Computed values

niobium monoselenide (NbSe) (P-6m2, #187); WC; DOS within ~0.4 eV of EF: 0.688 states/eV per atom
intermetallic Fe2PtNi3 (P4/mmm, #123); LDA; DOS within ~0.4 eV of EF: 1.166 states/eV per atom; DOS spin polarization near EF: -31.76 %; maximum atom-resolved spin moment: 2.644 Bohr magnetons
intermetallic Pd2AgAl (P4/mmm, #123); r²SCAN+D3(BJ)-ATM; DOS within ~0.4 eV of EF: 0.277 states/eV per atom
intermetallic Zr3Ta3Al2 (R32, #155); BEEF-vdW; DOS within ~0.4 eV of EF: 1.225 states/eV per atom
tantalum(III) nitride (TaN) (P-62m, #189); LDA (VWN); DOS within ~0.4 eV of EF: 0.123 states/eV per atom
intermetallic CaCuAuSn2 (P2/m, #10), 1:1 superlattice; r²SCAN+D3(BJ); DOS within ~0.4 eV of EF: 0.354 states/eV per atom
cobalt copper fluoride (CoCuF4) (Cmmm, #65), 1:1 superlattice; TPSS; DOS within ~0.4 eV of EF: 0.393 states/eV per atom; DOS spin polarization near EF: -96.15 %; maximum atom-resolved spin moment: 2.792 Bohr magnetons
zirconium tungsten silicide (Zr2WSi2) (P4/mbm, #127); TPSS; DOS within ~0.4 eV of EF: 0.375 states/eV per atom
zirconium palladium platinum germanide (ZrPdPtGe2) (I-4m2, #119); LDA; DOS within ~0.4 eV of EF: 0.581 states/eV per atom
PbZnSbF (P4/nmm, #129); HSE; DOS within ~0.4 eV of EF: 0.105 states/eV per atom
strontium calcium rhodium oxide (SrCaRh2O2) (P-4m2, #115), 1:1 superlattice; optB88-vdW; DOS within ~0.4 eV of EF: 0.736 states/eV per atom
intermetallic BaAg2Al (Cmcm, #63); WC; DOS within ~0.4 eV of EF: 0.612 states/eV per atom
HfZrIn6 (I4mm), 1 + 1 superlattice; r²SCAN; DOS within ~0.4 eV of EF: 0.289 states/eV per atom
cobalt hafnium germanide (Co2HfGe2) (I4/mmm, #139); BEEF-vdW; DOS within ~0.4 eV of EF: 0.700 states/eV per atom
FeNiZn4CdAg (Pmm2), 2 + 2 superlattice; SOGGA; DOS within ~0.4 eV of EF: 0.530 states/eV per atom; DOS spin polarization near EF: -27.26 %; maximum atom-resolved spin moment: 2.398 Bohr magnetons
MgLa2CN (Cmme, #67), 2:2 superlattice; GGA-PBEsol; DOS within ~0.4 eV of EF: 0.496 states/eV per atom